Simulation summary

When Ta15Ru (Pm-3m) is calculated with DFT-r2SCAN, the mean Bader charge on tantalum atoms is 0.09 e and the mean Bader charge on ruthenium atoms is -1.39 e.
We ran r²SCAN+rVV10 on Sb2PoSe2 (R3m) and found that its closest Sb–Se contact distance is 2.83 angstrom and its closest Sb–Po contact distance is 3.03 angstrom.
When TaCoNiPt (Pmmm) is calculated with DFT-r2SCAN, the average QTAIM atomic volume of Ta is 12.3 Å^3, the average QTAIM atomic volume of Co is 11.3 Å^3, the average QTAIM atomic volume of Ni is 11.3 Å^3 and the average QTAIM atomic volume of Pt is 17.9 Å^3.
When alpha-Zn2SiO4 is calculated with DFT-r2SCAN, the ΔE(VB1–VB2) is 0.01 eV.
We ran r²SCAN+rVV10 on NaTl2AgSe2 (Ibam) and found that its formation energy per atom is -0.54 eV per atom.
When Hf4ZrC4 (I4/m) is calculated with DFT-r2SCAN, the mean interband ε″ (800–2500 nm) is 18.
We ran DFT-r2SCAN on LaRh3SiB (Cmcm) and found that its formation energy per atom is -0.86 eV per atom.
When In2Sn3Br8 (C2/m) is calculated with r²SCAN+rVV10, the electron effective mass me* at 23° to [101] is 0.27 m_e, the electron m* (∥ b) is 0.61 m_e and the electron effective mass me* at 8° to [10−1] is 0.81 m_e.
We ran DFT-r2SCAN on Hf2TiNi2Pd2P4 (Pm) and found that its formation energy per atom is -1.00 eV per atom.
When Y4GaSeS2 (P2/m) is calculated with DFT-r2SCAN, the elastic constant C44 is 67.3 GPa, the elastic constant C55 is 64.6 GPa, the elastic constant C66 is 51.9 GPa, the elastic constant C15 is -16.6 GPa, the elastic constant C25 is 25.5 GPa and the elastic constant C35 is 3.9 GPa.
When YCr2O6 (P-31m) is calculated with r²SCAN+U, the density ρ is 4.72 g/cm3.
When Li3TeSe3Cl (R3m) is calculated with r²SCAN+rVV10 shifted to the HSE06 gap, the E_onset (direct absorption, α = 1/μm) is 2.96 eV, the computed E_onset − Eg is 0.38 eV, the E_onset (direct absorption, α = 10/μm) is 3.17 eV, the α at 589 nm (direct transitions only) is 0.00 per μm and the photovoltaic efficiency limit of a 0.5 μm film from direct optical transitions is 4.5 %.
We ran DFT-r2SCAN on MgAl2O4 (Imma) and found that its conduction-band effective mass is 0.40 m_e.
When TiMnAs (Pnma) is calculated with DFT-r2SCAN, the mean Bader charge on titanium atoms is 1.31 e, the mean Bader charge on manganese atoms is 0.23 e and the mean Bader charge on arsenic atoms is -1.54 e.
When PdAgAu2 (P4/mmm) is calculated with DFT-r2SCAN, the reflectance (λ = 450 nm) is 51 %, the reflectance (λ = 550 nm) is 52 %, the reflectance (λ = 633 nm) is 62 % and the reflectance (λ = 650 nm) is 63 %.
When LiAcOS (P4/nmm) is calculated with DFT-r2SCAN, the average QTAIM atomic volume of Li is 3.5 Å^3, the average QTAIM atomic volume of Ac is 23.1 Å^3, the average QTAIM atomic volume of O is 14.0 Å^3 and the average QTAIM atomic volume of S is 35.3 Å^3.